Computed values

crystal; symmetry; theory; result
C13H10FNO; P21, #4; HSE; "calculated least direct gap 3.77 eV; calculated band gap with spin-orbit coupling 3.60 eV"
Hf2 N2 O1; C2/m, #12; HSE; calculated band gap 2.86 eV
Cu4 Ni1 Pt4; I4/mmm, #139; r²SCAN; "states at the Fermi level per eV per atom of its element (Ni 3d) 1.29; states at the Fermi level per eV per atom of its element (Pt 5d) 0.83; states at the Fermi level per eV per atom of its element (Cu 3d) 0.20"
Ti3Pd12Al; P4/mmm; r²SCAN; "electrons per atom (filled shells, Ti 3d) 2.6; band centre from the Fermi level (filled shells, Ti 3d) -2.64 eV; electrons per atom (filled shells, Pd 4d) 9.3; band centre from the Fermi level (filled shells, Pd 4d) -3.19 eV; electrons per atom (filled shells, Al 3p) 1.9; band centre from the Fermi level (filled shells, Al 3p) -4.03 eV"
LaAg4In2; I4/mmm; r²SCAN; "electrons per atom (filled shells, In 5s) 1.2; band centre from the Fermi level (filled shells, In 5s) -6.32 eV; electrons per atom (filled shells, In 5p) 2.5; band centre from the Fermi level (filled shells, In 5p) -3.22 eV"
La1 Mg6 Sr5; Immm, #71; r²SCAN; energy of formation -0.05 eV per atom
HfNiRhZn; F-43m; r²SCAN; "electrons per atom (filled shells, Hf 5d) 3.2; band centre from the Fermi level (filled shells, Hf 5d) -3.11 eV; electrons per atom (filled shells, Ni 3d) 8.9; band centre from the Fermi level (filled shells, Ni 3d) -2.18 eV; electrons per atom (filled shells, Rh 4d) 8.4; band centre from the Fermi level (filled shells, Rh 4d) -3.08 eV"
Zr3Ir2CuZnGa2; Amm2; r²SCAN; mean interband ε2 from 800 to 2500 nm 35
Cs1 Rb1 Se3 Si1; C2/m, #12; r2SCAN+rVV10; distance to the next valence band 0.08 eV
Al2 La1 Pd1 Rh1; P4/nmm, #129; r²SCAN; volume 19.2 Å³ per atom
Ba2 Ca1 Ir1; Immm, #71; r2SCAN+rVV10; "mean Bader basin volume (Ba) 40.5 Å³; mean Bader basin volume (Ca) 36.7 Å³; mean Bader basin volume (Ir) 51.2 Å³"
Cl6 Cr1 In2 Tl1; P21/c, #14; r2SCAN+U+rVV10; "mean Bader basin volume (Tl) 31.6 Å³; mean Bader basin volume (In) 28.2 Å³; mean Bader basin volume (Cr) 9.2 Å³; mean Bader basin volume (Cl) 28.3 Å³"
Ag1 Au1 Zn1 Zr1; F-43m, #216; r²SCAN; "permittivity at 633 nm (ε1) -0.54; permittivity at 633 nm (ε2) 13"
C9H14O5; P21, #4; r2SCAN+rVV10 shifted to the HSE06 gap; "refractive index at 589 nm (along b) 1.56; refractive index at 589 nm (perpendicular to the ab plane) 1.56; refractive index at 589 nm (along a) 1.59"
Ba1 Pa2 Se5; I4/mcm, #140; r2SCAN+rVV10; "mean Bader basin volume (Ba) 26.2 Å³; mean Bader basin volume (Pa) 20.1 Å³; mean Bader basin volume (Se) 29.7 Å³"
ZrTaMn2Ir2Al2; P-4m2; r²SCAN; resistivity times mean free path along worst axis 22.1 ×10⁻¹⁶ Ω m²
Ca2CuAg; P4/mmm; r²SCAN; "mean Bader basin volume (Ca) 15.0 Å³; mean Bader basin volume (Cu) 30.4 Å³; mean Bader basin volume (Ag) 33.8 Å³"
Bi1 Fe1 O6 Pb1 Ti1; Imm2, #44; r2SCAN+U shifted to the HSE06 gap; "refractive index at 589 nm (along a) 2.45; refractive index at 589 nm (along b) 2.43; refractive index at 589 nm (along c) 2.46"
C2 Eu1 O6 Rb2; R-3m, #166; r2SCAN shifted to the HSE06 gap; "refractive index at long wavelengths 1.63; electronic permittivity 2.66; refractive index at 589 nm 1.66; birefringence at long wavelengths 0.134; birefringence at 589 nm 0.146; Abbe number 22"
As1 Co1 P1; P21/c, #14; r²SCAN; "elastic constant (C11) 336 GPa; elastic constant (C12) 56.4 GPa; elastic constant (C13) 76.2 GPa; elastic constant (C22) 394 GPa; elastic constant (C23) 54.5 GPa; elastic constant (C33) 329 GPa"
CdCl2; P-3m1; r2SCAN+rVV10; "field gradient Vzz (Cd) 1.83 ×10²¹ V/m²; field gradient's asymmetry (Cd) 0.00; field gradient Vzz (Cl) -2.92 ×10²¹ V/m²; field gradient's asymmetry (Cl) 0.00; quadrupole coupling size (Cl) 5.77 MHz; highest NQR line (Cl) 2.89 MHz"
C1 Hf1 Nb1; Pmn21, #31; r²SCAN; "electrons per atom (filled shells, Hf 5d) 2.9; band centre from the Fermi level (filled shells, Hf 5d) -2.44 eV; electrons per atom (filled shells, Nb 4d) 4.0; band centre from the Fermi level (filled shells, Nb 4d) -2.41 eV; electrons per atom (filled shells, C 2p) 3.3; band centre from the Fermi level (filled shells, C 2p) -3.78 eV"
Ni1 Si3 Zr3; C2/m, #12; r²SCAN; "colour CIELAB (L*) 75; colour CIELAB (a*) 2; colour CIELAB (b*) 3; colour CIELAB (C*) 4"
Ba3 S4 Sn1 Te1; Cmcm, #63; r2SCAN+rVV10; distance to the next valence band 0.00 eV
Ag1 Cl4 Cs1 K2; Cmcm, #63; r2SCAN+rVV10; "hole mass (along a) 2.1 m_e; hole mass (along c) 3.7 m_e"
Ba2 In1 Pr1 Se5; Cmc21, #36; r2SCAN+rVV10 shifted to the HSE06 gap; "refractive index at 589 nm (along a) 2.84; refractive index at 589 nm (along b) 2.67; refractive index at 589 nm (along c) 2.81"
Sr2InGaS5; Cmc21; r²SCAN; "mean Bader charge (Sr) 1.56 e; mean Bader charge (In) 1.42 e; mean Bader charge (Ga) 1.30 e; mean Bader charge (S) -1.17 e"
C30H24CuN6O10S2; P-1, #2; HSE; sizes of the largest moments within atomic spheres (Cu) 0.72 μB
TbRhSb; Pnma; r²SCAN; mean interband ε2 from 800 to 2500 nm 16
Cr4Al13Si4; F-43m; r²SCAN; volume 15.2 Å³ per atom
KAgC2; P4/mmm; r²SCAN; "electron mass (in the ab plane) 0.78 m_e; electron mass (along c) 0.36 m_e"
Cu7 F12 Sr1; Im-3, #204; HSE; calculated band gap 0.18 eV